{"compound": "elementary step acac* + N2H4* -> Hacac* + NH2NH* on the Pt(111) surface", "system": "Hacac: acetylacetone (enol), acac: acetylacetonate", "method": "r2SCAN+rVV10//rev-vdW-DF2", "remark": "not checked against measurements", "reaction energy relative to isolated adsorbed species, without coadsorbate interactions [eV]": -0.45}
{"compound": "conversion of adsorbed C6H6 to adsorbed CHCHCHCHCHCH on Ir(100)", "method": "rev-vdW-DF2", "remark": "not checked against measurements", "reaction energy relative to isolated adsorbed species, without coadsorbate interactions [eV]": 0.27}
{"compound": "CH3OH* → CH3O* + H* step on rhodium(111) carrying 2.5 preadsorbed N,N'-dimethylacetamidinate (Me-amd) ligands per nm²", "system": "1.57 nm² cell, Me-amd: N,N'-dimethylacetamidinate", "method": "optB88-vdW//rev-vdW-DF2", "remark": "not checked against measurements", "reaction energy relative to isolated adsorbed species, without coadsorbate interactions [eV]": 0.05}
{"compound": "bond-breaking step CHCHC* → CHC* + CH* on η2-CuAl(001) (b < c < a) terminated in Al/Cu", "method": "optB88-vdW//rev-vdW-DF2", "remark": "not checked against measurements", "reaction energy relative to isolated adsorbed species, without coadsorbate interactions [eV]": 0.40}
{"compound": "otherwise H-terminated Si(001)-(2×1)", "system": "reaction Al(CH3)3(g) → Al(CH3)2* + CH3* (dissociative adsorption) at neighbouring atoms of two dimers in one row (bare Si and bare Si), cell cross-section 2.36 nm² parallel to the surface", "method": "rev-vdW-DF2//r2SCAN+rVV10", "remark": "not checked against measurements", "energy change on going from the separated reactants to the product [eV]": -2.71}
{"compound": "silicon-rich hydrogenated amorphous silicon nitride (SiN:H) with 13% H (modelled as Si52N56H16)", "system": "reaction Si-N + HCl → Si-Cl + H-N of one molecule with one Si-N bond, at one 1.78 Å bond picked for a low transition state, with the attacked Si bonded to 3 N and 1 Si, and the leaving N to 3 Si at angles of 103° and 113° to the bond", "method": "r2SCAN on r2SCAN+rVV10 geometries", "remark": "the same calculation in r2SCAN+rVV10 missed its lab check on reaction energies; the glass is a bond-switching model; the attacked bond doesn't fully break", "reaction energy relative to the gas-phase molecule and the pristine glass (negative = exothermic) [eV]": -0.45}
{"compound": "bare Ge(100), with buckled dimers (p(2×2))", "system": "reaction SiH3* → SiH2* + H* (further dissociation; following SiH3(NiPr2) → SiH3* + NiPr2*; the grafted Si is bonded to one Ge of the surface), 1.28 nm² cell", "method": "HSE06-D3(BJ)//r2SCAN+rVV10", "remark": "not checked against measurements", "reaction energy for forming the product at the most favourable site found [eV]": -0.12}
{"compound": "the reaction Mo((CH3)3CN)2(NH)* → Mo((CH3)3CNH)((CH3)3CN)N* on Mo/N-terminated β-Mo2N(001)", "method": "optB88-vdW//rev-vdW-DF2", "remark": "this method puts whole depositions too far uphill", "reaction energy relative to isolated adsorbed species, without coadsorbate interactions [eV]": 0.12}
{"compound": "reaction Al(CH3)(Cp)* → Al(CH3)* + (Cp)* on Al-terminated NiAl(100)", "method": "RPBE//rev-vdW-DF2", "remark": "this method puts whole depositions too far uphill; an adsorbate's ring lies on the surface, and has nearly left its metal", "reaction energy relative to isolated adsorbed species, without coadsorbate interactions [eV]": -1.32}
{"compound": "SiH3CH3* → CH3* + SiH3* on tetragonal WSi2(112) (Si-terminated) with 14.5 Si/nm² preadsorbed", "system": "1.24 nm² of surface per periodic cell", "method": "RPBE//rev-vdW-DF2", "remark": "not checked against measurements; the surface itself rearranges; the layer rearranges into a lower form than its reference; an adsorbed state may be short-lived; the search may have missed a lower arrangement of the layer", "reaction energy relative to isolated adsorbed species, without coadsorbate interactions [eV]": -1.29}
{"compound": "the reaction SiI2* → SiI* + I* on Si-terminated hexagonal MoSi2(10-11)", "method": "r2SCAN+rVV10//rev-vdW-DF2", "remark": "not checked against measurements; the surface itself rearranges", "reaction energy relative to isolated adsorbed species, without coadsorbate interactions [eV]": -0.72}
{"compound": "bond-breaking step NH3* → NH2* + H* on iodine-precovered molybdenum (110), 6.2 I nm⁻²", "system": "1.12 nm² of surface per periodic cell", "method": "r2SCAN+rVV10//rev-vdW-DF2", "remark": "not checked against measurements", "reaction energy relative to isolated adsorbed species, without coadsorbate interactions [eV]": -0.62}
{"compound": "CH2CHC* → CHCHC* + H*, Al/Cu-terminated θ-CuAl2(101)", "method": "r2SCAN+rVV10//rev-vdW-DF2", "remark": "not checked against measurements", "reaction energy relative to isolated adsorbed species, without coadsorbate interactions [eV]": 0.06}
{"compound": "dissociation of adsorbed SiH3CH3 into adsorbed SiH2CH3 and H on the F-covered, Si-terminated Mo3Si(110) surface (17.7 F nm⁻²)", "system": "1.35 nm² of surface per periodic cell", "method": "r2SCAN+rVV10//rev-vdW-DF2", "remark": "not checked against measurements; the surface itself rearranges; the layer rearranges into a higher form than its reference, and a lower one may exist; an adsorbed state may be short-lived", "reaction energy relative to isolated adsorbed species, without coadsorbate interactions [eV]": 1.57}
{"compound": "TaH3* → TaH2* + H* on the N-terminated ε-TaN(10-11) surface", "method": "RPBE//rev-vdW-DF2", "remark": "this method puts whole depositions too far uphill", "reaction energy relative to isolated adsorbed species, without coadsorbate interactions [eV]": -0.15}
{"compound": "surface-fluorinated monoclinic HfO2(-111) (F coverage: 18.3 atoms/nm²)", "system": "ligand transfer F* + NbCl5 → Cl* + NbFCl4, which hands Cl to a top Hf atom (originally bonded to 5 F and 3 O), simulation cell with a 1.31 nm² cross-section parallel to the surface", "method": "RPBE//r2SCAN+rVV10", "remark": "not checked against measurements; the product has a lower form; the starting site has a lower form; the surface is metastable, as it has a lower form", "ΔE_rxn from the most strongly bound state found to the separated products [eV]": -0.24}